According to DD-r²SCAN + one-dimensional multiphonon theory with HSE06 coupling, Hg_Si in 4H-SiC (space group P63mc) (at the h site of Si, total magnetic moment 1 μ_B for q = -1 and 0 μ_B for q = -2) (remark: from an extrapolated curve; other routes probably dominate; such values missed their lab check badly, and real capture can be far faster) has a direct multiphonon capture cross-section at 300 K (hole capture at charge -2) of 6.4e-22 cm².
At the rev-vdW-DF2 level, the Pt(PF3)3* → Pt(PF3)2* + PF3* reaction on silicon-terminated PtSi(011) (axes b < a < c) (remark: this method puts whole depositions too far uphill) shows a reaction energy (each species adsorbed separately) of -0.38 eV.